DFT results

According to r2SCAN + T-matrix and Boltzmann transport, Na on Ga's site in wurtzite GaN in P63mc (charge +1, 3 unpaired electrons, no free-carrier scattering, 1e20 defects/cm³) (remark: this method missed its lab check on dopants that give free carriers; the defect's scattering is probably a little low; leaves out scattering by the defect's spin or reorientation; the change in the bonds probably reaches beyond the atoms calculated; sensitive to a small gap between the defect's levels) has a mean phonon-defect scattering rate from the force-constant change alone (1 THz) of 0.48 ns⁻¹, a mean phonon-defect scattering rate from the force-constant change alone (1.5 THz) of 2.9 ns⁻¹, a mean phonon-defect scattering rate from the force-constant change alone (2 THz) of 13 ns⁻¹, a mean phonon-defect scattering rate from the force-constant change alone (3 THz) of 220 ns⁻¹, a mean phonon-defect scattering rate from the force-constant change alone (4 THz) of 92 ns⁻¹ and a mean phonon-defect scattering rate from the force-constant change alone (6 THz) of 100 ns⁻¹.
At the PBEsol (partly with r2SCAN force constants) + T-matrix and Boltzmann transport level, substitutional Sb on the Ga site (SbGa) in ZnInGaO4 in R3m (ordered model, neutral, 1e20 defects/cm³) (remark: the same calculation in r2SCAN missed its lab check; the real, disordered material conducts heat much less well) shows a mean phonon-defect scattering rate from the force-constant change alone (0.5 THz) of 0.10 ns⁻¹, a mean phonon-defect scattering rate from the force-constant change alone (1 THz) of 2.8 ns⁻¹ and a mean phonon-defect scattering rate from the force-constant change alone (1.5 THz) of 68 ns⁻¹.